DFT results

r2SCAN+SOC predicts that B19 MoIr (Pmma) (r2SCAN structure, axes b < a < c) has a ballistic conductance per unit area across the (111) plane of 1.07 ×10¹⁵ S/m².
HSE06 hybrid DFT predicts that Pd3Ga7 (Im-3m) (r2SCAN structure) has a ballistic conductance per unit area across the (001) plane of 0.451 ×10¹⁵ S/m², a ballistic conductance per unit area across the (110) plane of 0.414 ×10¹⁵ S/m² and a ballistic conductance per unit area across the (111) plane of 0.426 ×10¹⁵ S/m².
LAK gives FeTaP (Pnma) (r2SCAN structure, axes b < a < c) a ballistic conductance per unit area across the (111) plane of 0.212 ×10¹⁵ S/m².
r2SCAN+SOC predicts that IrZr₂ (I4/mcm) (r2SCAN structure) (remark: the lattice has imaginary phonons at 295 K in one or more functionals) has a ballistic conductance per unit area across the (001) plane of 0.482 ×10¹⁵ S/m², a ballistic conductance per unit area across the (100) plane of 0.471 ×10¹⁵ S/m², a ballistic conductance per unit area across the (110) plane of 0.472 ×10¹⁵ S/m², a ballistic conductance per unit area across the (101) plane of 0.502 ×10¹⁵ S/m² and a ballistic conductance per unit area across the (111) plane of 0.498 ×10¹⁵ S/m².
LAK gives PbAgLu (P-62m) (r2SCAN structure) a ballistic conductance per unit area across the (0001) plane of 0.111 ×10¹⁵ S/m², a ballistic conductance per unit area across the (10-10) plane of 0.0653 ×10¹⁵ S/m², a ballistic conductance per unit area across the (11-20) plane of 0.0651 ×10¹⁵ S/m² and a ballistic conductance per unit area across the (10-11) plane of 0.103 ×10¹⁵ S/m².
LAK predicts that OsLaGe₃ (I4mm) (r2SCAN structure) has a ballistic conductance per unit area across the (001) plane of 0.469 ×10¹⁵ S/m², a ballistic conductance per unit area across the (100) plane of 0.318 ×10¹⁵ S/m², a ballistic conductance per unit area across the (110) plane of 0.306 ×10¹⁵ S/m², a ballistic conductance per unit area across the (101) plane of 0.357 ×10¹⁵ S/m² and a ballistic conductance per unit area across the (111) plane of 0.330 ×10¹⁵ S/m².
HSE06 hybrid DFT predicts that Ir₃La₂Ge₅ (Ibam) (r2SCAN structure, axes c < a < b) has a ballistic conductance per unit area across the (111) plane of 0.229 ×10¹⁵ S/m².
r2SCAN meta-GGA predicts that NiLuGe₃ (Cmmm) (r2SCAN structure, axes c < a < b) has a ballistic conductance per unit area across the (111) plane of 0.411 ×10¹⁵ S/m².
r2SCAN meta-GGA predicts that PtLu₂ (Pnma) (r2SCAN structure, axes b < a < c) has a ballistic conductance per unit area across the (001) plane of 0.343 ×10¹⁵ S/m², a ballistic conductance per unit area across the (100) plane of 0.230 ×10¹⁵ S/m², a ballistic conductance per unit area across the (010) plane of 0.434 ×10¹⁵ S/m², a ballistic conductance per unit area across the (110) plane of 0.383 ×10¹⁵ S/m², a ballistic conductance per unit area across the (101) plane of 0.272 ×10¹⁵ S/m² and a ballistic conductance per unit area across the (011) plane of 0.406 ×10¹⁵ S/m².
r2SCAN meta-GGA predicts that Pd₂LaSb₂ (P4/nmm) (r2SCAN structure) has a ballistic conductance per unit area across the (001) plane of 0.251 ×10¹⁵ S/m², a ballistic conductance per unit area across the (100) plane of 0.390 ×10¹⁵ S/m², a ballistic conductance per unit area across the (110) plane of 0.376 ×10¹⁵ S/m², a ballistic conductance per unit area across the (101) plane of 0.380 ×10¹⁵ S/m² and a ballistic conductance per unit area across the (111) plane of 0.369 ×10¹⁵ S/m².
LAK gives Hf2Ga3 (Fdd2) (r2SCAN structure, axes c < a < b) a ballistic conductance per unit area across the (001) plane of 0.504 ×10¹⁵ S/m², a ballistic conductance per unit area across the (100) plane of 0.362 ×10¹⁵ S/m², a ballistic conductance per unit area across the (010) plane of 0.342 ×10¹⁵ S/m², a ballistic conductance per unit area across the (110) plane of 0.355 ×10¹⁵ S/m², a ballistic conductance per unit area across the (101) plane of 0.469 ×10¹⁵ S/m² and a ballistic conductance per unit area across the (011) plane of 0.483 ×10¹⁵ S/m².
GGA-PBEsol gives NiMgGe (Pnma) (r2SCAN structure, axes b < a < c) a ballistic conductance per unit area across the (001) plane of 0.493 ×10¹⁵ S/m², a ballistic conductance per unit area across the (100) plane of 0.415 ×10¹⁵ S/m², a ballistic conductance per unit area across the (010) plane of 0.651 ×10¹⁵ S/m², a ballistic conductance per unit area across the (110) plane of 0.598 ×10¹⁵ S/m², a ballistic conductance per unit area across the (101) plane of 0.477 ×10¹⁵ S/m² and a ballistic conductance per unit area across the (011) plane of 0.633 ×10¹⁵ S/m².